1. ruthenium in #194, H adatom on the (0001) surface, unreconstructed, with the B step (close-packed, with a triangular microfacet), on the vicinal (01-19) surface with terraces 10.5 Å wide on average, between A and B steps in turn, one H per 8.1 Å of step, with H in the terrace's middle, bonded to 1 Ru of the terrace: DFT (PBEsol) (remark: not checked against measurements; on a coarse k-mesh; may be a saddle) energy above its best site in the terrace's middle 0.49 eV